Computed values

## (112̄0)-oriented Y₂RhZn₆ surface [P3̄m1], t_film = 8.4 Å
r2SCAN results
surface energy σ: 1.31 J/m²

## Ru2Ir3Zn [P4/mmm], (110) surface, 5.7 Å film
HSEsol results
workfunction: 5.14 eV